Computed values

Q: What does r2SCAN give for O8P2SrTi (C2/m) (at the lattice parameters of SrHfP2O8) (remark: without LO-TO splitting)?
A: The highest zone-center phonon is 1172 cm-1.